ZnMgCsBO3Br2 (space group R3) by GGA-PBEsol → incompressibility 34 GPa
Ag2PS4 (space group I-42m) by GGA-PBEsol → stiffness matrix element C33 36.00 GPa, stiffness matrix element C44 7.58 GPa, VRH Poisson's ratio 0.428, isotropic aggregate V_P 3.481 km s⁻¹, transverse sound velocity v_t of the polycrystalline aggregate 1.237 km s⁻¹, elastic-constant Debye temperature T_D 147.4 K